Computed values

LiRhPtBi (space group F-43m) was studied in PET-OMAD-S (machine-learned potential), where its ΔEf equals -0.23 eV per atom.

pyrite-type CdS2 (space group Pa-3) (+2% uniaxial strain along [111]) was studied in PET-OMat-S (machine-learned potential), where its strain energy equals 1.765 meV/atom and its uniaxial normal stress (compression negative) equals 1.289 GPa.

InAl2GaP3Sb (space group P1) (lattice parameters set to InAl2GaAs3Sb values) was studied in DFT (PBEsol), where its theoretical bandgap energy equals 0.34 eV.

GdCo2Ge2 (space group I4/mmm) was studied in r2SCAN meta-GGA (remark: doubtful), where its total magnetic moment per atom equals 1.43 Bohr magnetons per atom.

Within r2SCAN meta-GGA, Mn2FeAs2O8 (space group P2_1/c) is found to have a highest spin moment of any atom of 4.530 Bohr magnetons.

Cs2LaLuS4 (space group C2/m) was studied in r2SCAN meta-GGA, where its directionally averaged hole effective mass (harmonic mean) equals 0.814 m0.

RuMn3S8 (space group R-3) was studied in PET-OMat-S (machine-learned potential), where its ΔEf equals -0.52 eV per atom.

Within DFT (PBEsol), MnO (space group R-3m) (-1% uniaxial strain along [11-20]) is found to have a directionally averaged hole effective mass (harmonic mean) of 0.703 m0, a highest spin moment of any atom of 4.262 Bohr magnetons, a strain energy of 0.603 meV/atom and a uniaxial normal stress (compression negative) of -1.728 GPa. In experiments on unstrained MnO (NaCl type, rhombohedrally distorted, R-3m), the ordered moment is 4.7 μB (for Mn).